Computed values

- germanium (100)-(2×1) with a single hydrogen on each dimer atom, after adsorbing 3.1 HCl per square nanometre, 1.28 nm² cell: r2SCAN+rVV10 (remark: a rebuilt layer, which a real surface needn't reach; this method missed its lab check on level shifts) valence band maximum of the slab's upper half relative to vacuum -5.82 eV, LUMO energy of the top half of the slab with respect to the vacuum level -4.22 eV
- Si(111) terminated with 1 ML H (one per top Si atom) and carrying an extra 6.9 H/nm², 1.15 nm² cell: r2SCAN+rVV10 (remark: a rebuilt layer, which a real surface needn't reach; this method missed its lab check on level shifts) valence band maximum of the slab's upper half relative to vacuum -5.05 eV, LUMO energy of the top half of the slab with respect to the vacuum level -3.66 eV
- GaN(10-10), with one NH2 on each top Ga and one H on each top N, after adsorbing 4.1 HCl per nm², 0.99 nm² cell: r2SCAN+rVV10 valence band maximum of the slab's upper half relative to vacuum -7.40 eV, LUMO energy of the top half of the slab with respect to the vacuum level -4.89 eV
- restructured bare (001) surface of monoclinic ZrO2 following uptake of 0.9 HF per nm², 1.07 nm² cell: r2SCAN+rVV10 valence band maximum of the slab's upper half relative to vacuum -7.52 eV, LUMO energy of the top half of the slab with respect to the vacuum level -3.06 eV